Simulation summary

When the reactant complex of the gas-phase reaction C6H5NH2 + cyclo[OSiH2OSiH2] → C6H5NHSiH2OSiH2OH (singlet; second reactant: a molecular model of a siloxane ring of two Si; surface modeled: silica) is calculated with ωB97X-D3(BJ), the Si–N distance (bond formed in the reaction) is 2.21 Å and the Mayer bond index of the Si-N bond that the reaction creates is 0.40.